Computed values

[r2SCAN meta-GGA] Si: silicon with 2 P added and 3 Si removed, structure 256dfe: energy difference ΔE with respect to the starting configuration = 0.54 eV